Simulation summary

transition-state theory on rev-vdW-DF2//r²SCAN+rVV10 run on methylated a-SiO₂ slab modeling SiOCH, bearing 2.8 Si-CH₃ groups and 1.4 OH groups per nm², reaction [C2H3O2]* + Ru(tmm)(CO)3 → [C2H3O2]Ru(tmm)(CO)2* + CO (Ru(tmm)(CO)3 = tricarbonyl(trimethylenemethane)ruthenium) at a full inhibitor layer of acetic acid (bound by AcOH + OH* → C2H3O2* + H2O; 0.7 per nm²), A = 1.45 nm², P = 10 Pa (remark: not checked against measurements; an unconfirmed saddle; one patch of a glass that a learned potential made; the slab may have a lower form; with estimated vibrations) finished: log10(r_net / s⁻¹) per site at 150 °C, competing reactions neglected = -20.2, log10(r_net / s⁻¹) per site at 250 °C, competing reactions neglected = -16.4, log10(r_net / s⁻¹) per site at 350 °C, competing reactions neglected = -13.9
transition-state theory on r²SCAN+rVV10 run on pristine W(110), reaction [C5H4N]* + HfI4 → I* + [C5H4N]HfI3* at a full inhibitor layer of pyridine (bound by pyridine → C5H4N* + ½ H2; 4.7 per nm²), A = 1.48 nm², P = 10 Pa (remark: not checked against measurements; from a constrained structure, not a true saddle; the product can fall back, so it assumes a further step that takes 1 s; with estimated vibrations) finished: log10(r_net / s⁻¹) per site at 150 °C, competing reactions neglected = -26.4, log10(r_net / s⁻¹) per site at 250 °C, competing reactions neglected = -24.1, log10(r_net / s⁻¹) per site at 350 °C, competing reactions neglected = -22.5
transition-state theory on r²SCAN+rVV10 run on amorphous Si₃N₄ with 4.3 NH₂ and 4.3 NH per 100 Å² of surface, reaction aniline → NHPh* + H* (by N-H scission, opening one of the surface's Si-N bonds), A = 1.16 nm², P = 10 Pa (remark: this method missed its lab check on sticking probabilities; its edge-sharing tetrahedra may be unusually reactive; one patch of a glass that a learned potential made; the adsorbed and transition states count from slightly different forms of the surface; the product can fall back, so it assumes a further step that takes 1 s; the slab has a lower form) finished: log10(r_net / s⁻¹) per site at 150 °C, competing reactions neglected = -9.0, log10(r_net / s⁻¹) per site at 250 °C, competing reactions neglected = -7.9, log10(r_net / s⁻¹) per site at 350 °C, competing reactions neglected = -8.6, log10(r_net / s⁻¹) per site at 450 °C, competing reactions neglected = -9.2
transition-state theory on rev-vdW-DF2//r²SCAN+rVV10 run on bare Ru(0001), reaction [C5H14NSi]* + Ru(EtCp)2 → EtCp* + [C5H14NSi]Ru(EtCp)* (Ru(EtCp)2 = bis(ethylcyclopentadienyl)ruthenium) at a full inhibitor layer of (dimethylamino)trimethylsilane (bound by SiMe3(NMe2) → SiC5H14N* + ½ H2; 1.9 per nm²), 1.57 nm² cell, gas at 10 Pa (remark: not checked against measurements; from a constrained structure, not a true saddle; the final products' energy is unknown; with estimated vibrations) finished: log10(r_net / s⁻¹) per site at 150 °C, competing reactions neglected = -54.1, log10(r_net / s⁻¹) per site at 250 °C, competing reactions neglected = -44.1, log10(r_net / s⁻¹) per site at 350 °C, competing reactions neglected = -37.3
transition-state theory on rev-vdW-DF2//r²SCAN+rVV10 run on a-Al₂O₃ (7.2 OH nm⁻²) with adsorbed Mo(C₆H₆) formed from Mo(C₆H₆)₂ by release of C₆H₆, reaction Mo(C6H6)* + H2 → MoH(C6H6·H)*, A = 1.11 nm², P = 10 Pa (remark: not checked against measurements; a lower path may exist; one patch of a glass that a learned potential made; the precursor's own reaction is doubtful; the product can fall back, so it assumes a further step that takes 1 s; the slab has a lower form; with estimated vibrations) finished: log10(r_net / s⁻¹) per site at 150 °C, competing reactions neglected = -14.1, log10(r_net / s⁻¹) per site at 250 °C, competing reactions neglected = -13.5, log10(r_net / s⁻¹) per site at 350 °C, competing reactions neglected = -13.2, log10(r_net / s⁻¹) per site at 450 °C, competing reactions neglected = -12.9